| Formula | Space group | Case | Theory | Remark | ΔH_f [eV per atom] |
|---|---|---|---|---|---|
| tetragonal ordered Cd₀.₈Hg₀.₂Se₀.₂Te₀.₈ | I-4, tetragonal | - | r2SCAN | - | -0.5 |
| tetragonal BaZn₂Sb₂ | P4/nmm, tetragonal | - | BLYP | doubtful: it includes the strain energy of another functional's geometry | -0.4 |
| Ti2WAl | Fm-3m | - | r²SCAN-L | doubtful: it includes the strain energy of another functional's geometry | -0.3 |
| trigonal PbZnSeTe | P3m1, trigonal | two-dimensional structure, 1L | SOGGA | doubtful: it includes the strain energy of another functional's geometry | -0.2 |